Crystal  Symmetry  Case  Theory  Result
Mo2Ta2O11  R-3m  -  derived from HSE06, and from the study of self-trapping (r2SCAN+rVV10, with the carrier's self-interaction removed), with any spin-orbit correction  theoretical E_g (incl. any SOC shift) − small electron polaron level depth 2.63 eV
SnCa4S5  C2/m  -  DD-r2SCANH with spin-orbit coupling  theoretical band-gap energy 3.10 eV
Sr6NaO6F  R-3  (3-2-12)-oriented surface  DFT (r2SCAN)  ionization energy 3.71 eV
Sn3Th3Y2  P63/mcm  -  DFT (r2SCAN)  formation energy per atom -0.65 eV atom⁻¹